## Mn₄BaO₈ (I4/m, No. 87), (121) surface plane
DFT-r2SCAN results
surface formation energy: 0.66 J m⁻²